{"compound": "Zr2Ir2BiSb", "space_group": "P-4m2", "method": "PET-OMAD-S (machine-learned potential)", "elastic constant C44 [GPa]": 52.83, "Poisson's ratio (Hill average)": 0.336, "longitudinal speed of sound in a polycrystal [km/s]": 4.233, "transverse speed of sound in a polycrystal [km/s]": 2.106, "elastic Debye temperature [K]": 253.8}
{"compound": "HfTa3In8", "space_group": "I4/mmm", "method": "PBEsol", "density of states within about 0.4 eV of the Fermi level [states/eV per atom]": 0.439, "shear modulus (Hill average) [GPa]": 38.41, "Young's modulus (Hill average) [GPa]": 102.4, "highest zone-centre vibration of the computed cell [cm⁻¹]": 177.4, "Poisson's ratio (Hill average)": 0.333, "longitudinal speed of sound in a polycrystal [km/s]": 3.800}
{"compound": "NbMoVCrC2", "space_group": "P4mm", "method": "r2SCAN", "volume [Å³/atom]": 11.5}
{"compound": "BiAlO3", "space_group": "P4mm", "system": "under 10 GPa pressure", "method": "PBEsol", "volume [Å³/atom]": 10.3}